Computed values

When a neutral Ga atom on Si's site in H-covered Si(001)-2×1 (2.36 nm² cell) is calculated with rev-vdW-DF2//r²SCAN+rVV10 (remark: r2SCAN+rVV10 missed its lab check; a state is metallic, and so sensitive to the k-mesh), the sixth-layer segregation energy relative to the ninth layer, negative if favourable is 0 eV and the segregation energy from the ninth atomic layer to the top atomic layer, with that site's H gone to the gas as ½ H2 (negative if favourable) is -0.22 eV.

We ran r²SCAN+rVV10 on a neutral Pb atom on Si's site in clean Si(001)-(2×1) under +3.0% biaxial strain (surface supercell of 2.51 nm²) (remark: this method missed its lab check) and found that its energy of the atom in the sixth layer relative to the ninth layer is -0.03 eV.

We ran rev-vdW-DF2//r²SCAN+rVV10 on a neutral Sb atom on Si's site in Si(001) surface with a 2×1 surface unit cell and Br termination (surface supercell of 2.36 nm²) (remark: r2SCAN+rVV10 missed its lab check) and found that its energy of the atom in the sixth layer relative to the ninth layer is 0.00 eV and its E_seg (layer 9 → layer 1), with that site's Br released as ½ Br2(g), negative if favorable is -0.09 eV.

We ran RPBE//r²SCAN+rVV10 on a neutral Pb atom on Ge's site in Ge(001) surface with a 2×1 surface unit cell and H termination (surface supercell of 1.28 nm²) (remark: r2SCAN+rVV10 missed its lab check) and found that its energy of the atom in the sixth layer relative to the ninth layer is -0.02 eV.

We ran HSE06-D3(BJ)//r²SCAN+rVV10 on a neutral Al atom on Ge's site in clean Ge(001)-(2×1) under −3.0% biaxial strain (surface supercell of 1.20 nm²) (remark: r2SCAN+rVV10 missed its lab check) and found that its energy of the atom in the sixth layer relative to the ninth layer is -0.02 eV.